First-principles data

When PdPtGeSi in Pmn21 is calculated with rSCAN, the density of states N(E) averaged over approximately EF ± 0.4 eV is 0.252 states/eV per atom.
When the neutral N interstitial (N_{i}) in trigonal nickel monosulfide in P-3m1, No. 164 (supercell size: 36 atoms) is calculated with DFT (PBE), the density of states N(E) averaged over approximately EF ± 0.4 eV is 0.750 states/eV per atom.